Relaxed structures from a DFT study of an adatom of Au on free-standing monolayer WSe2 (2H) under 2% biaxial tension

They can include metastable forms and reference structures, such as a clean host or a free molecule. Learned potentials proposed many of the starting structures, and made any amorphous part.

A slab (AuSe72W36, charge -1), relaxed in r2SCAN+rVV10:
109
Lattice="20.191 0 0 -10.0955 17.4859 0 0 0 19" pbc="T T F"
Se 0 1.925 6.789
Se 3.362 1.945 6.765
Se 6.729 1.942 6.765
Se 10.096 1.941 6.765
Se 13.463 1.942 6.765
Se 16.83 1.945 6.766
Se -1.679 4.852 6.777
Se 1.679 4.851 6.777
Se 5.045 4.859 6.767
Se 8.412 4.858 6.765
Se 11.78 4.858 6.766
Se 15.147 4.859 6.769
Se -3.363 7.772 6.774
Se 0 7.77 6.777
Se 3.363 7.772 6.774
Se 6.727 7.773 6.767
Se 10.096 7.773 6.765
Se 13.465 7.773 6.768
Se -5.05 10.691 6.777
Se -1.683 10.686 6.777
Se 1.683 10.686 6.777
Se 5.05 10.691 6.777
Se 8.409 10.688 6.764
Se 11.782 10.688 6.764
Se -6.745 13.608 6.789
Se -3.371 13.6 6.777
Se 0.001 13.598 6.774
Se 3.371 13.6 6.777
Se 6.745 13.609 6.789
Se 10.095 13.616 6.782
Se -8.427 16.505 6.782
Se -5.048 16.51 6.765
Se -1.682 16.51 6.768
Se 1.683 16.511 6.768
Se 5.048 16.51 6.766
Se 8.427 16.505 6.782
W 3.364 -0.001 8.393
W 6.731 -0.002 8.406
W 10.096 -0.002 8.408
W 13.46 -0.001 8.407
W 16.828 -0.001 8.394
W 1.686 2.908 8.419
W 5.047 2.915 8.406
W 8.413 2.914 8.405
W 11.779 2.914 8.406
W 15.145 2.915 8.407
W 18.507 2.909 8.419
W -3.364 5.828 8.414
W 0 5.827 8.419
W 3.365 5.828 8.413
W 6.73 5.829 8.408
W 10.096 5.828 8.405
W 13.462 5.829 8.409
W -5.047 8.744 8.414
W -1.682 8.743 8.417
W 1.682 8.743 8.417
W 5.048 8.743 8.413
W 8.411 8.743 8.406
W 11.78 8.743 8.406
W -3.366 11.658 8.418
W 0 11.657 8.417
W 3.365 11.657 8.418
W 6.736 11.658 8.418
W 10.096 11.658 8.391
W 13.455 11.657 8.418
W -5.051 14.576 8.418
W -1.683 14.571 8.413
W 1.684 14.571 8.414
W 5.051 14.576 8.419
W 8.427 14.58 8.448
W 11.764 14.579 8.447
W 10.095 17.469 8.446
Se 6.73 1.943 10.046
Se 10.096 1.944 10.048
Se 13.461 1.942 10.047
Se 8.414 4.857 10.048
Se 11.778 4.857 10.048
Se 10.095 7.772 10.046
Se 0.001 1.942 10.073
Se 3.37 1.933 10.052
Se 16.823 1.933 10.053
Se -1.684 4.853 10.058
Se 1.685 4.853 10.057
Se 5.049 4.855 10.051
Se 15.143 4.855 10.052
Se -3.367 7.77 10.057
Se 0 7.771 10.06
Se 3.367 7.77 10.056
Se 6.733 7.771 10.052
Se 13.458 7.772 10.052
Se -5.051 10.686 10.057
Se -1.683 10.686 10.059
Se 1.683 10.686 10.06
Se 5.052 10.686 10.057
Se 8.423 10.687 10.051
Se 11.767 10.687 10.052
Se -6.73 13.6 10.072
Se -3.367 13.603 10.057
Se 0.001 13.602 10.056
Se 3.368 13.603 10.058
Se 6.73 13.6 10.073
Se 10.096 13.608 10.105
Se -8.419 16.511 10.102
Se -5.053 16.522 10.051
Se -1.684 16.516 10.051
Se 1.684 16.516 10.052
Se 5.054 16.522 10.052
Se 8.42 16.51 10.104
Au 10.092 15.528 12.236

A slab (AuSe72W36, charge -1), relaxed in r2SCAN+rVV10:
109
Lattice="20.191 0 0 -10.0955 17.4859 0 0 0 19" pbc="T T F"
Se 0.001 1.932 6.733
Se 3.36 1.94 6.746
Se 6.73 1.942 6.74
Se 10.096 1.942 6.743
Se 13.461 1.941 6.74
Se 16.831 1.94 6.744
Se -1.681 4.851 6.742
Se 1.683 4.85 6.743
Se 5.047 4.858 6.741
Se 8.413 4.857 6.745
Se 11.779 4.857 6.744
Se 15.144 4.857 6.74
Se -3.364 7.771 6.743
Se 0.001 7.77 6.743
Se 3.365 7.771 6.744
Se 6.73 7.773 6.745
Se 10.096 7.772 6.745
Se 13.462 7.772 6.744
Se -5.047 10.687 6.744
Se -1.682 10.686 6.744
Se 1.684 10.686 6.745
Se 5.049 10.687 6.745
Se 8.413 10.687 6.742
Se 11.779 10.686 6.742
Se -6.735 13.604 6.743
Se -3.366 13.601 6.743
Se 0.001 13.6 6.744
Se 3.368 13.601 6.744
Se 6.736 13.604 6.745
Se 10.096 13.604 6.745
Se -8.421 16.52 6.735
Se -5.054 16.517 6.744
Se -1.684 16.514 6.743
Se 1.685 16.514 6.743
Se 5.055 16.517 6.744
Se 8.423 16.52 6.737
W 0.002 0.002 8.394
W 6.729 0.001 8.383
W 13.463 0.001 8.383
W -1.668 2.906 8.379
W 1.668 2.906 8.382
W 5.051 2.916 8.379
W 8.412 2.913 8.384
W 11.78 2.912 8.384
W 15.141 2.916 8.378
W -3.365 5.827 8.383
W 0 5.826 8.383
W 3.366 5.827 8.384
W 6.729 5.828 8.385
W 10.096 5.828 8.386
W 13.463 5.828 8.384
W -5.045 8.744 8.385
W -1.681 8.742 8.384
W 1.682 8.742 8.385
W 5.047 8.744 8.386
W 8.413 8.745 8.386
W 11.779 8.745 8.385
W -6.731 11.658 8.384
W -3.365 11.658 8.385
W 0.001 11.657 8.385
W 3.366 11.658 8.386
W 6.733 11.658 8.386
W 10.096 11.654 8.381
W -8.413 14.587 8.381
W -5.049 14.573 8.383
W -1.683 14.571 8.384
W 1.684 14.571 8.385
W 5.051 14.573 8.384
W 8.415 14.586 8.383
W -6.744 17.478 8.383
W 0 17.484 8.384
W 6.744 17.48 8.383
Se 3.361 1.941 10.026
Se 6.727 1.943 10.025
Se 10.096 1.942 10.025
Se 13.465 1.943 10.025
Se 16.831 1.942 10.025
Se -1.679 4.85 10.025
Se 1.679 4.85 10.026
Se 5.046 4.853 10.026
Se 8.412 4.856 10.026
Se 11.78 4.856 10.025
Se 15.146 4.853 10.024
Se -3.363 7.769 10.026
Se 0 7.768 10.025
Se 3.364 7.769 10.027
Se 6.73 7.771 10.027
Se 10.096 7.772 10.026
Se 13.462 7.771 10.026
Se -5.048 10.688 10.026
Se -1.682 10.685 10.026
Se 1.683 10.686 10.027
Se 5.05 10.688 10.028
Se 8.416 10.689 10.027
Se 11.777 10.689 10.026
Se -6.734 13.607 10.026
Se -3.368 13.602 10.025
Se 0 13.601 10.026
Se 3.368 13.602 10.027
Se 6.736 13.607 10.027
Se 10.097 13.605 10.026
Se -5.055 16.515 10.026
Se -1.685 16.514 10.025
Se 1.685 16.515 10.026
Se 5.056 16.516 10.026
Se 0 1.925 10.066
Se -8.427 16.524 10.065
Se 8.429 16.524 10.062
Au 0.048 0.06 12.267

A slab (AuSe72W36, charge -1), relaxed in HSE06:
109
Lattice="20.1177 0 0 -10.0589 17.4225 0 0 0 19" pbc="T T F"
Se 0 1.917 6.73
Se 3.348 1.934 6.708
Se 6.704 1.934 6.706
Se 10.059 1.934 6.705
Se 13.414 1.934 6.706
Se 16.769 1.934 6.708
Se -1.674 4.833 6.715
Se 1.674 4.832 6.715
Se 5.027 4.84 6.707
Se 8.381 4.84 6.705
Se 11.737 4.84 6.705
Se 15.091 4.84 6.707
Se -3.352 7.744 6.711
Se 0 7.742 6.713
Se 3.352 7.744 6.711
Se 6.704 7.746 6.707
Se 10.059 7.746 6.706
Se 13.414 7.746 6.707
Se -1.678 10.648 6.713
Se 1.678 10.648 6.714
Se -5.034 10.653 6.715
Se 5.034 10.653 6.716
Se 8.381 10.652 6.708
Se 11.737 10.652 6.707
Se 0 13.549 6.712
Se -6.722 13.56 6.73
Se -3.36 13.551 6.715
Se 3.36 13.552 6.716
Se 6.722 13.56 6.731
Se 10.059 13.57 6.725
Se -8.399 16.445 6.725
Se 8.399 16.445 6.725
Se -5.033 16.451 6.708
Se -1.677 16.451 6.708
Se 1.678 16.451 6.708
Se 5.033 16.451 6.708
W 6.706 -0.001 8.344
W 10.059 -0.002 8.345
W 13.412 -0.001 8.344
W 5.029 2.904 8.344
W 8.382 2.903 8.342
W 11.735 2.903 8.342
W 15.089 2.904 8.343
W -3.352 5.807 8.348
W 3.352 5.807 8.348
W 6.705 5.808 8.344
W 10.059 5.807 8.342
W 13.413 5.808 8.344
W -5.029 8.712 8.348
W -1.676 8.711 8.35
W 1.676 8.711 8.35
W 5.03 8.712 8.348
W 8.382 8.712 8.344
W 11.736 8.712 8.343
W 10.059 11.621 8.334
W -1.677 14.518 8.349
W 1.678 14.518 8.349
W -6.711 17.419 8.335
W 6.711 17.419 8.335
W 1.679 2.898 8.355
W 18.439 2.898 8.355
W 0 5.806 8.352
W -3.354 11.616 8.352
W 0 11.615 8.35
W 3.354 11.616 8.353
W 6.712 11.615 8.356
W 13.406 11.615 8.355
W -5.032 14.523 8.356
W 5.032 14.524 8.356
W 8.397 14.526 8.388
W 11.721 14.526 8.388
W 10.059 17.407 8.387
Se 0 1.939 10.006
Se 3.357 1.926 9.987
Se 6.706 1.936 9.98
Se 10.059 1.936 9.98
Se 13.412 1.936 9.98
Se 16.761 1.927 9.987
Se -1.678 4.837 9.989
Se 1.678 4.837 9.989
Se 5.03 4.838 9.984
Se 8.383 4.839 9.98
Se 11.735 4.839 9.98
Se 15.088 4.838 9.984
Se -3.354 7.742 9.986
Se 0 7.743 9.989
Se 3.354 7.742 9.986
Se 6.708 7.744 9.984
Se 10.059 7.743 9.979
Se 13.41 7.744 9.984
Se -5.032 10.647 9.989
Se -1.677 10.647 9.989
Se 1.677 10.647 9.989
Se 5.033 10.647 9.989
Se 8.393 10.648 9.987
Se 11.725 10.648 9.987
Se -6.703 13.549 10.006
Se 6.703 13.549 10.006
Se -3.354 13.553 9.99
Se 0 13.552 9.987
Se 3.355 13.553 9.99
Se 10.059 13.563 10.043
Se -8.392 16.449 10.042
Se 8.393 16.449 10.042
Se -5.036 16.462 9.987
Se -1.678 16.456 9.984
Se 1.678 16.456 9.984
Se 5.036 16.463 9.987
Au 10.055 15.481 12.295

A slab (AuSe72W36, charge -1), relaxed in HSE06:
109
Lattice="20.1177 0 0 -10.0589 17.4225 0 0 0 19" pbc="T T F"
Se 0.001 1.924 6.667
Se 3.347 1.933 6.676
Se 6.705 1.934 6.667
Se 10.059 1.934 6.669
Se 13.413 1.934 6.667
Se 16.771 1.933 6.675
Se -1.674 4.831 6.673
Se 1.675 4.83 6.674
Se 5.027 4.839 6.668
Se 8.381 4.839 6.668
Se 11.736 4.839 6.668
Se 15.09 4.839 6.667
Se -3.351 7.742 6.67
Se 0 7.74 6.671
Se 3.352 7.742 6.671
Se 6.704 7.744 6.669
Se 10.059 7.745 6.668
Se 13.414 7.744 6.669
Se -5.03 10.649 6.67
Se -1.676 10.647 6.671
Se 1.677 10.647 6.671
Se 5.03 10.649 6.671
Se 8.382 10.649 6.667
Se 11.736 10.649 6.667
Se -6.712 13.557 6.672
Se -3.355 13.552 6.671
Se 0 13.551 6.671
Se 3.356 13.552 6.671
Se 6.713 13.557 6.673
Se 10.059 13.558 6.674
Se -8.392 16.461 6.667
Se -5.038 16.458 6.673
Se -1.679 16.454 6.671
Se 1.679 16.454 6.671
Se 5.039 16.458 6.673
Se 8.393 16.461 6.668
W 0.001 0.001 8.325
W 6.704 0.001 8.308
W 10.059 -0.001 8.307
W 13.414 0.001 8.308
W -1.664 2.894 8.309
W 1.664 2.894 8.311
W 5.032 2.905 8.304
W 8.382 2.903 8.305
W 11.736 2.902 8.305
W 15.086 2.905 8.303
W -3.353 5.805 8.308
W 0 5.805 8.309
W 3.353 5.805 8.308
W 6.704 5.808 8.306
W 10.059 5.808 8.305
W 13.414 5.807 8.305
W -5.028 8.712 8.307
W -1.675 8.71 8.308
W 1.676 8.71 8.309
W 5.028 8.712 8.308
W 8.382 8.713 8.305
W 11.736 8.713 8.305
W -6.708 11.616 8.307
W -3.353 11.616 8.308
W 0 11.615 8.309
W 3.354 11.616 8.309
W 6.708 11.617 8.308
W 10.059 11.612 8.303
W -8.385 14.534 8.309
W -5.032 14.52 8.309
W -1.677 14.519 8.308
W 1.678 14.519 8.308
W 5.032 14.52 8.309
W 8.386 14.533 8.31
W -6.72 17.417 8.311
W 6.72 17.418 8.31
Se 3.352 1.935 9.95
Se 6.704 1.937 9.945
Se 10.059 1.936 9.944
Se 13.414 1.937 9.945
Se 16.766 1.936 9.949
Se -1.673 4.832 9.947
Se 1.674 4.833 9.948
Se 5.03 4.837 9.945
Se 8.382 4.839 9.942
Se 11.736 4.839 9.942
Se 15.089 4.837 9.944
Se -3.352 7.741 9.945
Se 0 7.74 9.947
Se 3.352 7.741 9.946
Se 6.706 7.744 9.944
Se 10.059 7.744 9.942
Se 13.412 7.743 9.944
Se -5.031 10.649 9.945
Se -1.677 10.647 9.946
Se 1.677 10.647 9.946
Se 5.031 10.649 9.946
Se 8.385 10.649 9.945
Se 11.733 10.649 9.944
Se -6.711 13.557 9.947
Se -3.355 13.552 9.946
Se 0 13.551 9.946
Se 3.356 13.552 9.947
Se 6.711 13.557 9.947
Se 10.06 13.552 9.949
Se -5.037 16.455 9.948
Se -1.679 16.455 9.946
Se 1.679 16.455 9.945
Se 5.037 16.456 9.947
Se 0 1.915 9.99
Se -8.4 16.465 9.99
Se 8.401 16.465 9.988
Au 0.034 0.025 12.333

A slab (AuSe72W36, charge +1), relaxed in HSE06:
109
Lattice="20.1177 0 0 -10.0589 17.4225 0 0 0 19" pbc="T T F"
Se 0.016 1.944 6.727
Se 3.364 1.933 6.733
Se 6.715 1.933 6.725
Se 10.066 1.933 6.725
Se 13.417 1.933 6.734
Se 16.764 1.943 6.728
Se -1.669 4.834 6.733
Se 1.688 4.84 6.727
Se 5.039 4.835 6.725
Se 8.39 4.835 6.725
Se 11.741 4.835 6.725
Se 15.093 4.84 6.727
Se -3.345 7.739 6.725
Se 0.008 7.739 6.725
Se 3.361 7.738 6.726
Se 6.715 7.737 6.725
Se 10.066 7.737 6.725
Se 13.419 7.738 6.726
Se -5.021 10.642 6.725
Se -1.669 10.642 6.725
Se 1.684 10.642 6.725
Se 5.035 10.637 6.727
Se 8.39 10.639 6.733
Se 11.746 10.637 6.727
Se -6.698 13.546 6.733
Se -3.344 13.546 6.725
Se 0.007 13.546 6.725
Se 3.361 13.546 6.733
Se 6.707 13.533 6.728
Se 10.074 13.533 6.727
Se -8.359 16.451 6.727
Se -5.016 16.45 6.727
Se -1.668 16.45 6.726
Se 1.679 16.45 6.727
Se 5.023 16.451 6.728
Se 8.39 16.45 6.777
W 0.058 0.024 8.375
W 16.722 0.024 8.376
W -1.669 2.897 8.374
W 1.687 2.91 8.372
W 5.042 2.902 8.367
W 8.39 2.899 8.365
W 11.738 2.902 8.367
W 15.094 2.91 8.372
W -3.349 5.806 8.367
W 0.012 5.806 8.367
W 3.364 5.804 8.366
W 6.714 5.803 8.365
W 10.067 5.803 8.365
W 13.416 5.804 8.366
W -5.021 8.707 8.365
W -1.669 8.706 8.365
W 1.684 8.707 8.365
W 5.038 8.703 8.366
W 8.39 8.701 8.367
W 11.742 8.703 8.366
W -6.697 11.605 8.367
W -3.345 11.611 8.365
W 0.008 11.611 8.365
W 3.36 11.605 8.367
W 6.705 11.603 8.372
W 10.075 11.603 8.372
W -8.377 14.515 8.374
W -5.017 14.516 8.367
W -1.668 14.514 8.365
W 1.68 14.516 8.367
W 5.04 14.515 8.374
W 8.391 14.456 8.376
W -6.687 17.414 8.372
W -3.342 17.42 8.366
W 0.005 17.42 8.366
W 3.35 17.414 8.372
Se 8.391 16.45 9.894
Se 3.37 1.936 10.007
Se 6.717 1.933 10.007
Se 10.063 1.933 10.007
Se 13.411 1.936 10.007
Se 0.02 1.953 10.015
Se 16.761 1.953 10.015
Se -1.668 4.843 10.005
Se 1.69 4.847 10.009
Se 5.04 4.837 10.006
Se 8.39 4.835 10.004
Se 11.74 4.837 10.007
Se 15.091 4.847 10.009
Se -3.345 7.742 10.006
Se 0.008 7.742 10.006
Se 3.361 7.739 10.005
Se 6.714 7.735 10.006
Se 10.067 7.735 10.007
Se 13.42 7.739 10.005
Se -5.019 10.641 10.006
Se -1.668 10.642 10.003
Se 1.682 10.641 10.006
Se 5.03 10.632 10.009
Se 8.39 10.632 10.007
Se 11.751 10.632 10.009
Se -6.691 13.542 10.005
Se -3.342 13.544 10.006
Se 0.005 13.544 10.006
Se 3.354 13.542 10.005
Se 6.701 13.525 10.015
Se 10.08 13.525 10.015
Se -8.35 16.449 10.015
Se -5.009 16.448 10.009
Se -1.669 16.45 10.005
Se 1.672 16.448 10.009
Se 5.013 16.449 10.015
Au 8.404 16.45 12.275

A slab (AuSe72W36, charge +1), relaxed in HSE06:
109
Lattice="20.1177 0 0 -10.0589 17.4225 0 0 0 19" pbc="T T F"
Se 0.015 1.943 6.905
Se 3.358 1.942 6.901
Se 6.708 1.938 6.897
Se 10.057 1.938 6.897
Se 13.407 1.942 6.901
Se 16.75 1.943 6.905
Se 1.684 4.841 6.901
Se 5.032 4.842 6.899
Se 8.383 4.842 6.897
Se 11.733 4.842 6.899
Se 15.081 4.841 6.901
Se -1.676 4.85 6.893
Se -3.355 7.745 6.898
Se 0.002 7.745 6.898
Se 3.356 7.745 6.897
Se 6.707 7.744 6.897
Se 10.058 7.744 6.897
Se 13.409 7.745 6.897
Se -5.03 10.647 6.896
Se -1.676 10.648 6.895
Se 1.677 10.647 6.896
Se 5.03 10.645 6.897
Se 8.383 10.645 6.899
Se 11.735 10.645 6.897
Se -6.706 13.549 6.898
Se 3.353 13.549 6.898
Se 6.708 13.545 6.901
Se 10.057 13.545 6.901
Se -3.352 13.551 6.895
Se 0 13.551 6.895
Se 8.383 16.439 6.9
Se -8.375 16.45 6.895
Se -5.028 16.456 6.898
Se -1.676 16.456 6.896
Se 1.676 16.456 6.898
Se 5.022 16.45 6.895
W 3.353 0.001 8.539
W 6.708 0.002 8.536
W 10.057 0.002 8.536
W 13.412 0.001 8.539
W -1.676 2.915 8.528
W 1.698 2.916 8.549
W 5.036 2.906 8.54
W 8.383 2.906 8.537
W 11.729 2.906 8.54
W 15.067 2.916 8.548
W -3.352 5.808 8.539
W -0.001 5.808 8.539
W 3.357 5.813 8.54
W 6.708 5.809 8.538
W 10.057 5.809 8.538
W 13.408 5.813 8.54
W -5.032 8.712 8.537
W -1.676 8.713 8.535
W 1.679 8.712 8.537
W 5.031 8.711 8.537
W 8.383 8.711 8.538
W 11.734 8.711 8.537
W -6.706 11.614 8.537
W -3.353 11.615 8.535
W 0 11.615 8.535
W 3.354 11.614 8.537
W 6.705 11.61 8.54
W 10.06 11.61 8.54
W -8.381 14.519 8.539
W -5.028 14.518 8.535
W -1.676 14.519 8.535
W 1.676 14.518 8.535
W 5.028 14.519 8.539
W 8.383 14.5 8.546
W -10.053 17.415 8.53
W 6.7 17.415 8.53
Se -0.014 1.927 10.156
Se 3.37 1.934 10.181
Se 6.712 1.936 10.178
Se 10.054 1.936 10.178
Se 13.395 1.934 10.181
Se 16.779 1.928 10.156
Se -1.676 4.848 10.176
Se 5.035 4.843 10.179
Se 8.383 4.841 10.177
Se 11.73 4.843 10.179
Se 1.683 4.855 10.18
Se 15.082 4.855 10.18
Se -3.354 7.748 10.175
Se 0.001 7.748 10.175
Se 3.355 7.749 10.178
Se 6.707 7.744 10.177
Se 10.058 7.744 10.177
Se 13.41 7.749 10.178
Se -5.028 10.648 10.175
Se -1.676 10.649 10.175
Se 1.676 10.648 10.176
Se 5.027 10.644 10.178
Se 8.383 10.643 10.179
Se 11.738 10.644 10.178
Se -6.702 13.548 10.176
Se 3.349 13.548 10.176
Se 6.698 13.54 10.179
Se 10.067 13.54 10.179
Se -3.352 13.551 10.175
Se -0.001 13.551 10.175
Se -8.376 16.45 10.176
Se -5.025 16.453 10.175
Se -1.676 16.454 10.175
Se 1.673 16.453 10.175
Se 5.023 16.45 10.176
Se 8.383 16.467 10.163
Au 18.444 1.068 12.107

A slab (AuSe72W36, net moment 1 μB), relaxed in HSE06:
109
Lattice="20.1177 0 0 -10.0589 17.4225 0 0 0 19" pbc="T T F"
Se 6.706 1.936 6.749
Se 10.059 1.935 6.748
Se 13.413 1.936 6.749
Se 5.029 4.84 6.749
Se 8.382 4.84 6.748
Se 11.736 4.84 6.748
Se 15.09 4.84 6.75
Se 6.705 7.744 6.749
Se 10.059 7.744 6.749
Se 13.413 7.744 6.75
Se -1.676 16.454 6.749
Se 1.677 16.454 6.749
Se 0 1.932 6.758
Se 3.353 1.937 6.751
Se 16.766 1.936 6.752
Se -1.676 4.838 6.754
Se 1.676 4.837 6.753
Se -3.353 7.744 6.751
Se 0 7.743 6.752
Se 3.352 7.744 6.751
Se -5.031 10.649 6.754
Se -1.677 10.648 6.752
Se 1.677 10.647 6.752
Se 5.031 10.649 6.753
Se 8.382 10.647 6.751
Se 11.736 10.647 6.752
Se -6.709 13.553 6.758
Se -3.355 13.551 6.753
Se 0 13.55 6.751
Se 3.355 13.551 6.753
Se 6.709 13.552 6.757
Se 10.059 13.552 6.76
Se -8.384 16.454 6.76
Se -5.029 16.454 6.752
Se 5.03 16.454 6.752
Se 8.384 16.454 6.76
W 0 -0.001 8.402
W 3.358 0.003 8.389
W 6.707 0 8.388
W 10.059 0 8.387
W 13.411 0 8.389
W 16.761 0.003 8.389
W -1.676 2.902 8.394
W 1.677 2.902 8.394
W 5.031 2.905 8.388
W 8.383 2.904 8.386
W 11.736 2.904 8.386
W 15.088 2.905 8.389
W -3.353 5.808 8.39
W 0 5.808 8.391
W 3.353 5.808 8.39
W 6.706 5.808 8.387
W 10.059 5.807 8.386
W 13.412 5.808 8.388
W -5.029 8.711 8.39
W -1.676 8.712 8.39
W 1.676 8.711 8.39
W 5.03 8.711 8.389
W 8.382 8.71 8.389
W 11.736 8.71 8.389
W -6.708 11.616 8.394
W -3.353 11.615 8.391
W 0 11.615 8.39
W 3.353 11.615 8.391
W 6.707 11.615 8.394
W 10.059 11.609 8.389
W -8.383 14.519 8.401
W -5.03 14.52 8.394
W -1.676 14.519 8.39
W 1.677 14.519 8.389
W 5.031 14.52 8.393
W 8.383 14.519 8.401
Se 0 1.939 10.036
Se 3.357 1.938 10.03
Se 6.708 1.937 10.026
Se 10.059 1.936 10.025
Se 13.411 1.937 10.026
Se 16.762 1.937 10.03
Se -1.677 4.84 10.03
Se 1.677 4.841 10.03
Se 5.031 4.84 10.027
Se 8.383 4.839 10.025
Se 11.735 4.839 10.025
Se 15.087 4.84 10.028
Se -3.353 7.744 10.029
Se 0 7.744 10.029
Se 3.353 7.743 10.028
Se 6.706 7.742 10.027
Se 10.059 7.741 10.026
Se 13.412 7.742 10.028
Se -5.029 10.646 10.03
Se -1.676 10.647 10.029
Se 1.676 10.647 10.029
Se 5.029 10.646 10.029
Se 8.382 10.643 10.03
Se 11.735 10.643 10.03
Se -6.703 13.55 10.036
Se 6.703 13.549 10.036
Se -3.352 13.551 10.03
Se 0 13.551 10.028
Se 3.352 13.551 10.029
Se 10.059 13.558 10.04
Se -8.387 16.451 10.041
Se -5.026 16.457 10.03
Se -1.675 16.456 10.027
Se 1.676 16.455 10.027
Se 5.027 16.456 10.03
Se 8.388 16.451 10.041
Au 10.056 15.46 12.252

A slab (AuSe72W36, net moment 1 μB), relaxed in HSE06:
109
Lattice="20.1177 0 0 -10.0589 17.4225 0 0 0 19" pbc="T T F"
Se 3.354 1.937 6.749
Se 6.706 1.937 6.749
Se 10.058 1.937 6.749
Se 13.411 1.937 6.749
Se 1.677 4.842 6.749
Se 5.029 4.841 6.748
Se 8.382 4.841 6.748
Se 11.735 4.841 6.748
Se 15.088 4.842 6.749
Se 3.353 7.745 6.749
Se 6.706 7.745 6.748
Se 10.059 7.745 6.748
Se 13.412 7.745 6.749
Se 5.029 10.648 6.749
Se 8.382 10.648 6.749
Se 11.736 10.648 6.749
Se 6.705 13.551 6.749
Se 10.059 13.551 6.749
Se -0.001 1.938 6.755
Se 16.765 1.938 6.755
Se -1.677 4.839 6.754
Se -3.352 7.744 6.751
Se -0.001 7.744 6.751
Se -5.029 10.649 6.75
Se -1.677 10.648 6.751
Se 1.676 10.649 6.75
Se -6.707 13.553 6.752
Se -3.353 13.552 6.751
Se 0 13.552 6.751
Se 3.354 13.553 6.752
Se -8.384 16.457 6.753
Se -5.031 16.456 6.751
Se -1.677 16.456 6.75
Se 1.678 16.456 6.751
Se 5.031 16.457 6.753
Se 8.382 16.456 6.756
W 0 0.003 8.395
W 3.352 0.002 8.39
W 6.706 0.002 8.388
W 10.059 0.002 8.388
W 13.413 0.002 8.391
W 16.765 0.003 8.396
W -1.677 2.904 8.397
W 1.681 2.908 8.386
W 5.031 2.905 8.387
W 8.382 2.905 8.387
W 11.734 2.905 8.387
W 15.084 2.908 8.386
W -3.353 5.808 8.391
W 0 5.808 8.391
W 3.354 5.81 8.387
W 6.706 5.809 8.386
W 10.059 5.809 8.386
W 13.411 5.81 8.387
W -5.03 8.713 8.389
W -1.677 8.713 8.39
W 1.677 8.713 8.389
W 5.029 8.713 8.387
W 8.382 8.712 8.386
W 11.735 8.712 8.387
W -6.706 11.616 8.389
W -3.353 11.616 8.389
W 0 11.616 8.389
W 3.353 11.616 8.389
W 6.705 11.615 8.387
W 10.06 11.615 8.387
W -8.384 14.521 8.391
W -5.029 14.52 8.389
W -1.677 14.52 8.389
W 1.676 14.52 8.389
W 5.031 14.521 8.391
W 8.382 14.513 8.386
Se -0.005 1.934 10.036
Se 3.355 1.939 10.027
Se 6.707 1.938 10.026
Se 10.058 1.938 10.026
Se 13.41 1.939 10.027
Se 16.769 1.935 10.036
Se -1.677 4.843 10.032
Se 1.679 4.842 10.027
Se 5.03 4.842 10.025
Se 8.382 4.841 10.025
Se 11.734 4.842 10.025
Se 15.086 4.842 10.027
Se -3.354 7.745 10.028
Se 0.001 7.745 10.028
Se 3.354 7.745 10.027
Se 6.706 7.744 10.025
Se 10.059 7.744 10.025
Se 13.411 7.745 10.027
Se -5.03 10.648 10.027
Se -1.677 10.649 10.028
Se 1.677 10.648 10.027
Se 5.029 10.647 10.027
Se 8.382 10.647 10.025
Se 11.735 10.647 10.027
Se 6.706 13.549 10.028
Se 10.059 13.549 10.028
Se -6.706 13.552 10.028
Se -3.353 13.552 10.028
Se 0 13.552 10.028
Se 3.353 13.552 10.028
Se -8.38 16.455 10.032
Se -5.029 16.456 10.028
Se -1.677 16.456 10.027
Se 1.676 16.456 10.028
Se 5.027 16.455 10.032
Se 8.382 16.467 10.035
Au 18.457 0.836 12.252
